Q: What does the Bethe-Salpeter equation (on r2SCAN's bands) give for Rb2Ge2O5 (space group C2/c)?
A: The total oscillator strength f_tot of the first bright exciton is 0.29 per nm³, the exciton singlet–triplet splitting is 248.0 meV, the f_osc (first bright exciton, optimal polarization) is 0.9 per nm³, the lowest singlet exciton binding energy from the Bethe–Salpeter equation is 1.210 eV, the splitting between the lowest singlet and the lowest bright exciton is 249 meV and the energy of the first non-dark singlet exciton relative to the lowest singlet is 20 meV.

Q: What does the Bethe-Salpeter equation (on r2SCAN's bands) give for KSbP2O8 (space group R-3)?
A: The total oscillator strength f_tot of the first bright exciton is 0.13 per nm³, the exciton singlet–triplet splitting is 228.6 meV, the f_osc (first bright exciton, optimal polarization) is 0.2 per nm³, the lowest singlet exciton binding energy from the Bethe–Salpeter equation is 1.363 eV and the splitting between the lowest singlet and the lowest bright exciton is 202 meV.

Q: What does the Bethe-Salpeter equation (on r2SCAN's bands) give for Sr3SnBr4F4 (space group P4mm)?
A: The total oscillator strength f_tot of the first bright exciton is 3.47 per nm³, the exciton singlet–triplet splitting is 541.8 meV, the f_osc (first bright exciton, optimal polarization) is 5.2 per nm³, the lowest singlet exciton binding energy from the Bethe–Salpeter equation is 0.608 eV, the splitting between the lowest singlet and the lowest bright exciton is 0.000 meV and the energy of the first non-dark singlet exciton relative to the lowest singlet is 0.000 meV.

Q: What does the Bethe-Salpeter equation (on r2SCAN's bands) give for SnBaGe3O9 (space group P-6c2)?
A: The total oscillator strength f_tot of the first bright exciton is 0.23 per nm³, the exciton singlet–triplet splitting is 160.8 meV, the f_osc (first bright exciton, optimal polarization) is 0.7 per nm³, the lowest singlet exciton binding energy from the Bethe–Salpeter equation is 0.632 eV, the splitting between the lowest singlet and the lowest bright exciton is 118 meV and the energy of the first non-dark singlet exciton relative to the lowest singlet is 118 meV.

Task: estimate the the Bethe-Salpeter equation (on r2SCAN's bands) result for lizardite-2H1 (Mg3Si2O9H4).
Answer: total oscillator strength f_tot of the first bright exciton 1.35 per nm³, exciton singlet–triplet splitting 143.5 meV, f_osc (first bright exciton, optimal polarization) 2.0 per nm³, lowest singlet exciton binding energy from the Bethe–Salpeter equation 0.860 eV, splitting between the lowest singlet and the lowest bright exciton 9 meV and energy of the first non-dark singlet exciton relative to the lowest singlet 9 meV

Q: What does the Bethe-Salpeter equation (on r2SCAN's bands) give for indium trichloride (InCl3) (space group P63/mmc)?
A: The total oscillator strength f_tot of the first bright exciton is 0.53 per nm³, the exciton singlet–triplet splitting is 149.3 meV, the lowest singlet exciton binding energy from the Bethe–Salpeter equation is 1.633 eV and the splitting between the lowest singlet and the lowest bright exciton is 926 meV.

Q: What does the Bethe-Salpeter equation (on r2SCAN's bands) give for YCsO2 (space group P63/mmc)?
A: The total oscillator strength f_tot of the first bright exciton is 0.65 per nm³, the exciton singlet–triplet splitting is 26.0 meV, the f_osc (first bright exciton, optimal polarization) is 1.9 per nm³, the lowest singlet exciton binding energy from the Bethe–Salpeter equation is 0.391 eV, the splitting between the lowest singlet and the lowest bright exciton is 9 meV and the energy of the first non-dark singlet exciton relative to the lowest singlet is 9 meV.

Task: estimate the the Bethe-Salpeter equation (on r2SCAN's bands) result for PSBr (space group P21/c).
Answer: total oscillator strength f_tot of the first bright exciton 0.58 per nm³, exciton singlet–triplet splitting 310.2 meV, f_osc (first bright exciton, optimal polarization) 1.7 per nm³, lowest singlet exciton binding energy from the Bethe–Salpeter equation 0.650 eV and splitting between the lowest singlet and the lowest bright exciton 78 meV